DFT results

Within transition-state theory on HSE06-D3(BJ)//r2SCAN+rVV10, the reaction Ge2H6(g) → GeH3* + GeH3* (dissociative adsorption) at two neighbouring rebonded atoms at a step's foot (bare Ge and bare Ge) on otherwise H-passivated Si(001)-2×1 surface with rebonded SB steps (4.73 nm² supercell) (remark: r2SCAN+rVV10 missed its lab check on barriers) is found to have a log₁₀ of the first-order rate constant for reaction from the adsorbed state, in s⁻¹, at 800 °C of 9.7 and a log₁₀ of the first-order rate constant for reaction from the adsorbed state, in s⁻¹, at 1000 °C of 10.1.
Within LAK on r2SCAN geometries, an In atom (neighbours O at 2.08, 2.10, 2.23, 2.30, 2.33 and 2.52 Å; nearest metal Zn at 3.13 Å; 3.67 Å from the defect) at an O vacancy (charge +1; the missing O was bonded to 2 In and 2 Zn; nearest metals In at 2.3 Å, In at 2.3 Å, Zn at 2.7 Å, Zn at 3.1 Å and In at 3.7 Å) in amorphous In-Ga-Zn oxide (In:Ga:Zn = 2:1:2) (remark: a learned potential made the glass; it may ionize in a larger cell; this form is never the stable one in HSE06) is found to have a s-like net spin within the atom's PAW radius of 0.005 electrons, an on-site p spin magnetisation within the PAW radius of 0.000 electrons and a nd↑ − nd↓ in the atom's PAW sphere of 0.000 electrons.
Within DFT-LDA, a rutile cell of 8 TiO₂ formula units in which hafnium replaces 1 of the titanium atoms ((110) film with in-plane lattice parameters fixed to those of RuO₂, P1 symmetry, ideal rutile axes ordered a ≤ b) (remark: not checked against measurements; functionals disagree on how polar it is; for one orientation of the dopants; the cell is polar, so this may be a frozen ferroelectric's response; undoped rutile TiO2 comes out much too soft; includes local shifts around the defects) is found to have an ionic polarisation using formal charges of 2.3 μC/cm2.
Aluminum-site potassium in wurtzite aluminum nitride (P6₃mc, no. 186) (net charge -2 per defect, number density 1 x 10^20/cm^3, scattering by free charge carriers excluded) was studied in PBEsol (partly with r2SCAN force constants) + T-matrix and Boltzmann transport (remark: the same calculation in r2SCAN missed its lab check on dopants that give free carriers; the defect's scattering is probably a little low), where its average defect scattering rate of 2 THz phonons from the force-constant difference alone equals 2.3 ns⁻¹, its average defect scattering rate of 3 THz phonons from the force-constant difference alone equals 28 ns⁻¹, its average defect scattering rate of 4 THz phonons from the force-constant difference alone equals 320 ns⁻¹, its average defect scattering rate of 6 THz phonons from the force-constant difference alone equals 140 ns⁻¹, its average defect scattering rate of 8 THz phonons from the force-constant difference alone equals 120 ns⁻¹ and its average defect scattering rate of 12 THz phonons from the force-constant difference alone equals 100 ns⁻¹.
A Cl atom (bonded to Si of the surface) of reacted ClF3 (split into Cl (on Si) and 3 × F (on Si)) on 2×1-reconstructed Si(100) slab with both atoms of every dimer singly Cl-terminated (adsorbate coverage of 0.85 per nm²) was studied in r2SCAN ΔSCF on r2SCAN+rVV10 geometries (remark: other products may be lower), where its Cl 2p3/2 core-level binding energy (CLBE, from the surface's pre-adsorption vacuum level, aligned to one measured peak) equals 204.23 eV.
ZrO₂ in the polar orthorhombic Pca2_1 phase (on a (001) polar-phase template at 0% epitaxial strain, each phase in its own minimum-energy orientation) was studied in DFT-LDA (remark: not checked against measurements), where its shortest pseudocubic lattice parameter equals 5.016 Å, its second-longest pseudocubic lattice parameter equals 5.030 Å and its long-axis lattice parameter of the pseudocubic cell equals 5.213 Å.
The reaction HfCl4 → HfCl3* + Cl* at a full inhibitor layer of iodoethane (bound by EtI → C2H5* + I*; 1.7 per nm²) on a-HfO₂ slab with 6.7 surface OH per nm² (surface cell area 1.19 nm²) was studied in r2SCAN+rVV10 (remark: one patch of a glass that a learned potential made), where its Bader charge on the reacting O atom in the transition state equals -1.29 e and its Bader charge on the reacting Cl atom in the transition state equals -0.70 e.
intact In–O bond near the amorphous Al₂O₃/amorphous InGaZnO₄ interface (3.3 Å into the amorphous InGaZnO4 from interface 2, total charge 0, reaction: In-O + NH3 → In-NH2 + H-O) was studied in r2SCAN meta-GGA (remark: one path at one site in one model; not checked against measurements), where its EIS relative to neutral site + NH₃(g) equals 0.13 eV, its saddle-point energy relative to the neutral site and NH₃ at infinite separation equals 1.11 eV and its EFS − E(site⁰) − E(NH₃, gas) equals 0.62 eV.
C₂H₂N₃⁻ binding to [Ga(H₂O)₆]³⁺ in water (giving [Ga(C₂H₃N₃)(OH)(H₂O)₄]²⁺ + H₂O) (ligand, in any protonation state: 1,2,3-triazole) was studied in ωB97M-V/SMD//B3LYP-D4 with 12 explicit outer waters (remark: this method missed its lab check; the method's mean absolute error on like measurements is 1.8 log units), where its log10 of the stability constant at 25 °C equals 7.3 and its standard reaction free energy ΔG° at 25 °C equals -41.8 kJ mol⁻¹.
NbI₅(g) + 13/2 Si₂H₆(g) → NbSi₂(s) + 5/4 SiI₄(g) + 39/4 SiH₄(g) was studied in RPBE//rev-vdW-DF2 (remark: this method missed its lab check, putting depositions too far uphill), where its electronic energy change of the reaction, ΔE equals -2.21 eV, its ΔrG at 200 °C, pi = 1 bar for every gas equals -3.77 eV, its ΔrG at 300 °C, pi = 1 bar for every gas equals -4.06 eV and its ΔrG at 400 °C, pi = 1 bar for every gas equals -4.32 eV.
aqueous Si-O scission with F⁻ as the etching species (Si(OH)₃-OSiH₃ cluster for SiO₂) (1 further explicit water, etchant at 1 mol/L, associative path) was studied in ωB97M-V/C-PCM//B3LYP-D4 (remark: this method missed its lab check; the change with temperature is unreliable; with so few waters the separated reactants lie too high, so the etchant seems too reactive), where its base-10 logarithm of the per-bond Eyring rate in s⁻¹ at 80 °C and an etchant concentration of 1 mol L⁻¹ equals 7.0.
Within transition-state theory on r2SCAN+rVV10, the reaction Hf(NMe2)4 → Hf(NMe2)3* + NMe2* (Hf(NMe2)4 = tetrakis(dimethylamido)hafnium) on bare TiN(100) (1.16 nm² cell, gas at 10 Pa) (remark: this method missed its lab check on sticking probabilities; crowded by its periodic images; the product can fall back, so it assumes a further step that takes 1 s; with estimated vibrations) is found to have a lg(r_net / s⁻¹) per site, competing pathways excluded, T = 150 °C of -8.5, a lg(r_net / s⁻¹) per site, competing pathways excluded, T = 250 °C of -7.2, a lg(r_net / s⁻¹) per site, competing pathways excluded, T = 350 °C of -6.3 and a lg(r_net / s⁻¹) per site, competing pathways excluded, T = 450 °C of -5.7.
the gas-phase complex formed between MoOF₄ and CH₃OH prior to the addition step that gives Mo(CH₃O)(OH)F₄ (singlet spin state) was studied in PBE0-D3(BJ)//ωB97X-D3(BJ) (remark: not checked against measurements), where its enthalpy change from the free reactants at 298 K equals -26.7 kJ mol⁻¹.
Within rev-vdW-DF2, AlCl on Al-terminated RuAl(100) is found to have a vibrational zero-point energy change accompanying adsorption of 0.03 eV, a q_Bader(ads) of -0.70 e, a change in work function due to adsorption of one adsorbate per 1.07 nm² of 0.60 eV and a wavenumber of the stiffest harmonic adsorbate mode of 267 cm-1.
α-cristobalite SiO₂(101) (4.9 single silanols per nm²) with adsorbed SiH₄ (adsorbed as the whole molecule, 0.61 per square nanometre) was studied in r2SCAN+rVV10 (remark: this method missed its lab check), where its Ead (negative values indicate attraction to the surface) equals -0.22 eV.
An O atom (bonded to 3 In; 2.80 Å from the defect) at an O vacancy (charge +2; the missing O was bonded to 3 In and 1 Zn; nearest metals In at 2.4 Å, Zn at 2.5 Å, In at 2.6 Å, In at 2.6 Å and In at 3.4 Å) in amorphous 2:1:1 indium-gallium-zinc oxide was studied in r2SCAN meta-GGA (remark: not checked against measurements; a learned potential made the glass; without the cell's charged background, about 0.2 eV higher per unit of positive charge; with the core hole its sign may differ), where its initial-state O 1s core-level binding energy shift relative to the O average in the defect-free film equals -0.15 eV and its initial-state O 1s core-level binding energy shift relative to the same atom in the defect-free structure equals 0.39 eV.